Calculated properties

Task: estimate the PBEsol result for wurtzite GaN alloyed with Ca and Hf at 8.33% and 8.33% of the cation sites, respectively (fully relaxed, single Ga40Ca4Hf4N48 SQS) (remark: not checked against measurements).
Answer: static k value perpendicular to the c-axis at fixed strain 10.93 and ε33^S (static) 13.05

Q: What does transition-state theory on HSE06-D3(BJ)//r2SCAN+rVV10 give for MoOF4 adsorbed on a full inhibitor layer of acetic acid (bound by AcOH + OH* → C2H3O2* + H2O; 3.4 per nm²) on amorphous SiO2 with 4.1 OH per nm² (1.45 nm² cell) (remark: not checked against measurements; one patch of a glass that a learned potential made; the slab has a lower form; with estimated vibrations)?
A: The molecular desorption activation energy from the local Arrhenius slope at 400 °C is 0.99 eV, the log10[k_des,mol (s⁻¹)] at 250 °C is 8.4, the log10[k_des,mol (s⁻¹)] at 400 °C is 10.5 and the log10[k_des,mol (s⁻¹)] at 550 °C is 11.8.

Q: What does r2SCAN+rVV10 give for cation-codoped polar orthorhombic Hf0.5Zr0.5O2 containing Gd (6.25% of cation sites) and Ta (6.25% of cation sites) (mechanically free, single SQS configuration Hf14Zr14Gd2Ta2O64, uniform polarization flip, spacer layers turn polar and polar layers turn into spacers)?
A: The average anion displacement relative to the cations is 0.573 Å and the path-averaged Z* per anion is -1.96 e.

Q: What does HSE06 on r2SCAN geometries give for an In atom (neighbours O at 2.06, 2.10, 2.18, 2.21 and 2.24 Å; nearest metal Ga at 3.13 Å; 5.1 Å from the defect) at an O vacancy holding two H (charge +1; as one H on metal and a hydroxyl; the missing O was bonded to 1 In and 2 Ga; nearest metals Ga at 2.0 Å, Ga at 2.2 Å, In at 2.3 Å, Zn at 2.9 Å and Zn at 3.0 Å) in InGaZnO4 in the amorphous phase (remark: not checked against measurements; a learned potential made the glass; it may ionize in a larger cell; this method's Ga and In couplings were 30 to 70% too small in two measured radicals; the isotropic part lacks core polarization; this form is never the stable one in HSE06)?
A: The a_iso(¹¹⁵In) is 279 MHz, the ¹¹⁵In A-tensor principal value (smallest by absolute value) is 275 MHz, the intermediate-magnitude principal value of the ¹¹⁵In hyperfine tensor is 275 MHz and the strongest principal hyperfine coupling to the indium-115 nucleus is 286 MHz.